Computed values

amorphous InGaZnO4 of low density (4.75 g/cm³), O atom (bonded to 1 In, 1 Ga and 1 Zn; 3.34 Å from the defect) at interstitial H (charge -1; as a hydroxyl; nearest metals In at 2.7 Å, In at 2.8 Å, In at 2.8 Å, Ga at 2.8 Å and Ga at 2.9 Å) / LAK on r²SCAN geometries (remark: such values missed their lab check; a learned potential made the glass; it may ionize in a larger cell; metals trap two of the electrons, and in HSE06 such forms are almost never as stable as charge +1; includes a lasting rearrangement of the glass) / quadrupole coupling C_Q of ¹⁷O: 2.78 MHz